Simulation summary

A Cl atom (in AlCl3; bonded to Al, and to Ti of the surface; one of 3 alike) of reacted AlCl3 (inserted into a surface bond) on TiSi2(001) (Strukturbericht C54, clean surface) (coverage 0.64 per nm²) was studied in PBEsol ΔSCF on r2SCAN+rVV10 geometries (remark: not checked against measurements; the thin slab distorts; the surface is metastable, as it has a lower form; other products may be lower), where its Cl 2p3/2 binding energy shift relative to Cl bonded to Al in gas-phase AlCl3 (work function of the adsorbate-free surface added) equals -3.24 eV.